crystal & case & functional & remark & infrared intensity gained (per cell, as that of one line of the same height) [km/mol] \\
\hline
Q³ α-cristobalite SiO$_2$(101) surface (4.9 SiOH nm⁻²) & gain peak (mostly the bend of OH bonded to Si and Zr) in the infrared difference spectrum (after less before, reacting groups only, field normal to the surface, 20 cm-1 line width) of the step O-SiMe3* + ZrCl4 → O-ZrCl3* + SiMe3Cl (earlier: SiMe3(NMe2) binds at O-H and loses NMe2 as HNMe2), in-plane cell area of 1.6 nm² & r²SCAN+rVV10 & not checked against measurements; the product may have lower forms & 140 \\
Si(100)-(2×1), with one H on each dimer atom & gain peak (mostly the O-C stretch of CH3 bonded to O) in the infrared difference spectrum (after less before, reacting groups only, field normal to the surface, 20 cm-1 line width) of the step Si-H* + Hf(MeCp)2Me(OMe) → Si-Hf(MeCp)2(OMe)* + CH4, 1.2 nm² cell & r²SCAN+rVV10 & not checked against measurements; the product may have lower forms & 8.2 \\